Computed values

Calculations on orthorhombic TiMoAuAl intermetallic in #47 with DFT (r2SCAN) yield a mean net atomic charge of Ti from Bader analysis of 1.34 e, a mean net atomic charge of Mo from Bader analysis of -0.51 e, a mean net atomic charge of Au from Bader analysis of -2.02 e and a mean net atomic charge of Al from Bader analysis of 1.20 e.
Calculations on monoclinic thallium calcium tantalum sulfide (TlCaTaS4) in #11 with r2SCAN+rVV10 yield a mean net atomic charge of Tl from Bader analysis of 0.70 e, a mean net atomic charge of Ca from Bader analysis of 1.55 e, a mean net atomic charge of Ta from Bader analysis of 2.03 e and a mean net atomic charge of S from Bader analysis of -1.07 e.